Simulation summary

| crystal | symmetry | case | theory | remark | result |
|---|---|---|---|---|---|
| Bi2 Ni1 O8 Pt1 | P2/m | neutral Ni-on-Bi antisite defect (NiBi), 24-atom cell | r²SCAN+rVV10 | - | electronic DOS in a window of about ±0.4 eV centered on the Fermi energy 0.420 states/eV per atom; spin polarization ratio near the Fermi energy -3.68 %; total magnetization of the cell 4.52 μ_B; maximum spin magnetic moment on a single atom 1.396 μ_B |
| chalcopyrite MgSiP2 | I-42d | Ru substituting for Mg, 1 in 10 | HSE | doubtful: it includes the strain energy of another functional's geometry | substitution energy 1.98 eV |
| C4 Hf2 Nb1 W1 | P-1 | - | HSE | - | electronic DOS in a window of about ±0.4 eV centered on the Fermi energy 0.258 states/eV per atom |
| Ag3 Au2 | Fdd2 | - | PET-OMAD-S (machine-learned potential) | - | formation energy per atom 0.00 eV atom⁻¹ |
| Al1 N2 Y1 | P-4m2 | Sn replacing Al (SnAl), 1 in 8 | GGA-PBEsol | - | calculated largest eigenvalue gap in the neighborhood of the Fermi level 0.408 eV; calculated ε(lowest unoccupied) − ε(highest occupied) 0.000 eV |
| Ba3 In5 | P63/mmc | neutral In vacancy (VIn) (10-fold site), 32-atom cell | HISS | - | electronic DOS in a window of about ±0.4 eV centered on the Fermi energy 0.433 states/eV per atom |
| Cr2O3 | Immm | (010) surface, 5.8 Å film | PBEsol+U | not the ground state | maximum spin magnetic moment on a single atom 2.951 μ_B |
| Cu7GaSi2 | I4/mmm | (100) surface, 7.9 Å film | GGA-PBEsol | doubtful: the cells may differ in a second way, such as a distortion that only some of them made, so their differences needn't come from the stated change | surface energy γ 1.20 J m-2 |
| Pt2AgCu4 | R3m | (11-20) surface, 5.4 Å film | GGA-PBEsol | - | electronic DOS in a window of about ±0.2 eV centered on the Fermi energy 0.375 states/eV per atom |
| spinel ZnGa2O4 | Fd-3m | Rh substituting for Zn, 1 in 4 | AM05 | - | total magnetization of the cell 3 μ_B; maximum spin magnetic moment on a single atom 2.151 μ_B |
| C6 Ta2 Ti1 W3 | P4mm | Si replacing C (SiC) (next to 4 Ta and 2 W), 1 in 24 | r²SCAN | - | a 3.124 Å; unit-cell edge length c 13.31 Å; mean dopant-site bond length (CN = 6) 2.403 Å; relative change in mean atomic volume 2.400 % |
| γ-SrRh2As2 | - | (100) facet, 8.1 Å film | LDA | doubtful: it includes the strain energy of another functional's geometry | surface energy γ 1.11 J m-2 |
| CaTl2Br4 | P-1 | neutral Br vacancy (2-fold site), 35-atom cell | HSE | - | calculated largest eigenvalue gap in the neighborhood of the Fermi level 2.892 eV; calculated ε(lowest unoccupied) − ε(highest occupied) 0.834 eV; total magnetization of the cell 1 μ_B; maximum spin magnetic moment on a single atom 0.168 μ_B |
| RuOs2P12 | P-1 | - | PET-OMAD-S (machine-learned potential) | - | G_VRH 97.42 GPa; modulus of elasticity (Hill average) 242.2 GPa; highest Gamma-point phonon wavenumber of the calculated cell 522.8 cm⁻¹; mixing enthalpy with respect to P-1 OsP4 and P-1 RuP4 0.167 meV per atom; νH 0.243; aggregate compressional wave velocity VP 6.840 km s⁻¹ |
| Ir1 Sr1 Zn2 | P63/mmc | Al replacing Zn (AlZn), 1 in 16 | HSE | doubtful: the cells may differ in a second way, such as a distortion that only some of them made, so their differences needn't come from the stated change | electronic DOS in a window of about ±0.4 eV centered on the Fermi energy 0.426 states/eV per atom |
| In3GaAl4P8 | P3m1 | Zn substituting for Ga, 1 in 4 | r²SCAN | - | substitution energy 0.95 eV |
| Cr2 Mn1 O6 Sn1 | R3 | Ni replacing Cr (NiCr) (site 2 of 2), 1 in 8 | GGA-PBEsol | - | total magnetization of the cell 4 μ_B; maximum spin magnetic moment on a single atom 4.027 μ_B |
| Ba1 In1 O1 Sr2 | P4/mmm | - | EV93 | - | electronic DOS in a window of about ±0.4 eV centered on the Fermi energy 0.664 states/eV per atom |
| ordered Sn0.1Si0.4Ge0.5 | Imm2 | neutral Si vacancy (VSi) (site 3 of 4), 30-atom cell, from the pure elements | GGA-PBEsol | - | energy of formation 2.59 eV |
| As2 Au1 Pd1 Sr1 | - | thin film exposing the (100) face, about 9 Å thick (on the ordered crystal's own axes), with Ag for the outermost Au | HSE | - | calculated Eg 0.00 eV |
| Al1 Co1 La2 O6 | R-3 | (11-20) facet, 8.0 Å film | r²SCAN+rVV10 | - | surface energy γ 1.83 J m-2 |
| Y5Ni2Te | Fmmm | neutral Te interstitial, 32-atom cell, from the pure elements | GGA-PBEsol | doubtful: it relaxed to a cell whose proportions differ from the given one's by over 8% | energy of formation -0.58 eV |
| Ba4 La1 O5 | I4 | (100) facet, 4.3 Å film | GGA-PBEsol | - | work function 1.98 eV |
| Al5 Co1 Nb1 | P4/mmm | - | r²SCAN | - | electronic DOS in a window of about ±0.4 eV centered on the Fermi energy 0.452 states/eV per atom |
| Nb5 Si6 Ti5 | Cm | neutral Si vacancy (VSi) (site 2 of 4), 48-atom cell | r²SCAN | - | electronic DOS in a window of about ±0.4 eV centered on the Fermi energy 0.703 states/eV per atom |
| WP2 | C2/m | Sb substituting for W, 1 in 12 | r²SCAN+SOC | doubtful: it includes the strain energy of another functional's geometry | substitution energy 4.59 eV |
| LiYCu2P2 | P-3m1 | (10-10) surface, 3.4 Å film | HSE | doubtful: it includes the strain energy of another functional's geometry | surface energy γ 1.48 J m-2 |
| Te3 V2 | - | two-dimensional structure | LDA | - | electronic DOS in a window of about ±0.4 eV centered on the Fermi energy 0.708 states/eV per atom |
| Y5GeTe4 | I4/m | (001) surface, 12.0 Å film | HSE | - | electronic DOS in a window of about ±0.2 eV centered on the Fermi energy 0.415 states/eV per atom |
| Al4 La1 Sc5 | P4/mmm | - | PET-OMAD-S (machine-learned potential) | - | formation energy per atom -0.36 eV atom⁻¹ |
| pyrochlore In2Si2O7 | - | Cd replacing Si (CdSi), 1 in 8 | r²SCAN | - | total magnetization of the cell 2 μ_B; maximum spin magnetic moment on a single atom 0.207 μ_B |
| Co2 Hf1 Si2 | I4/mmm | Ir replacing Hf (IrHf), 1 in 5 | r²SCAN+SOC | - | electronic DOS in a window of about ±0.4 eV centered on the Fermi energy 0.502 states/eV per atom |